Computed values

We ran PBE on Sc2InGaO6 (P1, #1) (ordered P1 structure with 50% unlike-atom pairs) (remark: doubtful: the cells may differ in a second way, such as a distortion that only some of them made, so their differences needn't come from the stated change) and found that its energy difference ΔE with respect to the Cm arrangement having 29% dissimilar-atom pairs is -3.073 meV per atom.